Computed values

1. Rb2TlI3 in Immm, +0.75% biaxial strain in the (001) plane: HISS+SOC calculated energy gap 3.8 eV